Simulation summary

Crystal  Symmetry  System  Functional  Remark  Result
polar o-Hf0.5Zr0.5O2 with 12.5% of the cations replaced by Ga and 3.12% of the O sites left vacant as compensation  -  Hf14Zr14Ga4O62 SQS supercell, one configuration, matched to the polar phase's (001) plane at +2% biaxial strain, own lowest-energy orientation  r2SCAN+rVV10  -  average effective coordination number of O 3.1; average bond length of O 2.104 Å
bare InAs(110)  -  etch step (*As)(*AsCl)(*Cl)2InCl → the surface without it + InCl3(g) (InCl3 leaving; once the site has reacted with 3 Cl2), 1.57 nm² cell  r2SCAN+rVV10  the saddle covers only part of the step  ΔE_ZPE for the activation barrier -0.02 eV
(0001)-oriented beta-Si3N4 with surface concentrations of 6.0 NH2/nm2 and 6.0 NH/nm2  -  reaction N-H* + Ti(OMe)4 → N-Ti(OMe)3* + MeOH (first ligand exchange), 1.50 nm² surface cell  HSE06-D3(BJ)//r2SCAN+rVV10  not checked against measurements  binding energy of the reactant to the surface (negative if bound) -0.93 eV; net energy change from isolated reactants to isolated products -0.12 eV; energy of the adsorbed products relative to the separated reactants, prior to desorption -0.56 eV; ΔE for desorption of the volatile product 0.45 eV
SiBr2N(CH3)2* dissociation into N(CH3)2* + SiBr2* on ScSi(010) with a mixed Sc/Si termination (c < a < b)  -  -  RPBE//rev-vdW-DF2  not checked against measurements  reaction energy at infinite separation of the adsorbed species -0.75 eV
SiO2(10-10) (α-quartz) hydroxylated with 7.6 vicinal silanols per nm²  -  C atom (bonded to 3 H and Al; C-Al 1.95 Å) of intact adsorbed AlMe2Cl, at a coverage of 0.76/nm²  r2SCAN ΔSCF on r2SCAN+rVV10 geometries  its lab check passed, but had no case like this  E_B(C 1s) (adsorbate-free surface E_vac = 0, calibrated to one experimental line) 288.61 eV
3C-carborundum  F-43m  Cr on the Si site (Cr_Si), +1 charge state with 1 unpaired e⁻  r2SCAN + T-matrix  not checked against measurements; the defect's scattering is probably a little low; a charged defect's resonance can depend on the cell's size; leaves out scattering by the defect's spin or reorientation  ν_res, lowest resonant scattering frequency of phonons, sharp or broad, from phase shifts 7.1 THz
surface reaction CH3CH2I(ads) → C2H5(ads) + I(ads) on Ru(0001) precovered with 1.9 ethylcyclopentadienyl groups per nm²  -  1.59 nm² surface supercell  rev-vdW-DF2  this method missed its lab check on clean surfaces' barriers; any barrier to entering the layer is left out; further bonds break past the saddle  saddle-point energy with respect to the gaseous reactant -1.08 eV
Al_i in amorphous GeSe  -  charge: +2, configurational average over supercells  DD-PBE0 on r2SCAN geometries  not checked against measurements; a learned potential made the glass; charge or spin leaves the guest in some cells; an electronic state is unsure; a lower path may be missing  diffusion barrier for 10 Å of travel starting at the global-minimum site 1.60 eV